DFT results

amorphous SiO2 bearing free OH, reconstructed and then loaded with 5.5 HF per square nanometre, recoil ejection of OSiF2(OH) from the surface, kick along the outward normal to the group OSiF2(OH) as a whole, which has 1 O-Si bond to the surface and whose O lies 2.54 Å below the highest atom, 1.45 nm² cell at 0 K, one trajectory after a recoil of 14.4 eV
functional: r2SCAN molecular dynamics
remark: a learned potential made the glass
OSiF2(OH) height at 10.3 fs relative to its initial position: 0.530 Å
OSiF2(OH) height at 20.8 fs relative to its initial position: 1.01 Å
OSiF2(OH) height at 34.3 fs relative to its initial position: 1.54 Å
OSiF2(OH) height at 49.3 fs relative to its initial position: 2.01 Å
OSiF2(OH) height at 71.8 fs relative to its initial position: 2.50 Å
OSiF2(OH) height at 101.8 fs relative to its initial position: 3.01 Å